DFT results

Within rev-vdW-DF2, the reaction H2* → 2 H* on Si-terminated PtSi(011) (axes b < a < c) precovered with 5.1 CH3 per nm² (surface cell area 1.58 nm²) is found to have a hydrogen–hydrogen distance in the transition structure (bond being broken) of 1.17 Å, a transition-state imaginary-mode wavenumber with immobile slab atoms, sign dropped of 862 cm^-1, a Bader charge on the adsorbate in the transition state (net) of -0.01 e and a ΔZPE‡ (forward) of -0.01 eV.